Compound, Symmetry, Functional, Result
CdBeS2, #122, HSE, calculated least direct gap 3.53 eV; calculated band gap with spin-orbit coupling 3.52 eV
ZnGa2TeSe3, P1, r2SCAN+rVV10, "band centre from the valence band top (filled shells, Te 5s) -10.71 eV; electrons per atom (filled shells, Te 5p) 4.4; band centre from the valence band top (filled shells, Te 5p) -2.18 eV; electrons per atom (filled shells, Se 4p) 4.6; band centre from the valence band top (filled shells, Se 4p) -2.73 eV"